First-principles data

monoclinic ZrO₂, Ga–Sc complex (Ga_Zr–Sc_Zr), charge -1, spin 1/2, about C1 symmetry, nucleus: Zr with 7 O at 2.05 to 2.29 Å, 4.75 Å from the atom with the most spin by r2SCAN on HSE06 geometries (remark: this charge is never the stable one; the isotropic part lacks core polarization; in a test radical the isotropic part was over 25% off the all-electron value) → axial ⁹¹Zr hyperfine coupling b (A∥ = a + 2b) -0.74 MHz